Calculated properties

C28H16N2 (C2/c), at 1.5 GPa; HSE06+D3; computed band gap: 2.11 eV
Sn2GeS6 (R-3); HSE06; computed smallest direct gap: 2.205 eV
MgCd4Zn2Te7 (Imm2); PET-MAD-S 1.6 (machine-learned potential) (remark: without LO-TO splitting); top optical phonon: 284 cm-1
Pb3HfMn2O9 (P-3m1); SCAN0; computed smallest direct gap: 3.468 eV; largest spin moment on one atom: 2.850 μB